Calculated properties

With SevenNet-l3i5 (machine-learned potential), we obtain for a neutral As vacancy (site 3 of 3) in Al6PAs5 [C2] (48-atom cell, from the pure elements) a defect formation enthalpy ΔHf of 3.47 eV.
With vdW-DF3-opt1, we obtain for the (110) surface of ScZrRuAg [P4mm] (9.0 Å film) (remark: doubtful: it includes the strain energy of another functional's geometry) an E_surf of 1.62 J m⁻².